DFT results

Cu2ZnSnS4 (copper zinc tin sulphide) (I-42m, No. 121), Pd dopant on a Zn site, 1 out of 4 | GGA-PBEsol | substitution energy 1.54 eV
Zn2Rh4HfSi (P4/mmm, No. 123), Ga dopant on a Si site, 1 out of 4 | HSE | substitution energy -0.05 eV
Al2Ga4N5P (Cm, No. 8), C dopant on a P site, 1 out of 6 | GGA-PBEsol | calculated gap between filled and empty levels 0.000 eV
CrGeO4 (I41md, No. 109), neutral Ge-site vacancy, supercell size: 36 atoms, reference: pure elements | HSE (remark: doubtful: it includes the strain energy of another functional's geometry) | formation energy 10.42 eV
LaH2Cl, neutral H-site vacancy (6-fold site) in a sheet, supercell of 72 atoms | GGA-PBEsol | electron affinity 4.00 eV
MgCd7S4Se4 (P1) | B3PW91 | calculated widest gap near the Fermi level 2.291 eV | calculated gap between filled and empty levels 2.291 eV
AuSrP (I41md, No. 109), (100) surface, thickness t = 6.4 Å | HISS+SOC (remark: doubtful: this k-mesh is coarse for a metal) | work function 3.51 eV
Na3BrI2 (I4/mmm, No. 139), (110) surface, thickness t = 12.6 Å | GGA-PBEsol | electron affinity 2.25 eV